## PbF (lead monofluoride) in R-3m, rhombohedral
DFT-HSE06 results
theoretical band gap: 0.00 eV

## GaVO4 (gallium orthovanadate) in I-4, tetragonal, (1 0 0) slab
DFT-r2SCAN results
valence band maximum below the vacuum level: 8.60 eV

## K2BC3N3 in Fdd2, orthorhombic
AFQMC on cohesion (with the RPA's size correction) results
AFQMC cohesive energy: 5.27 eV per atom
relative correlation contribution to the cohesive energy: 35 %

## Mo2Si2O7 in P21/c, monoclinic
r²SCAN+U results
shear modulus: 72 GPa
tensile modulus: 186 GPa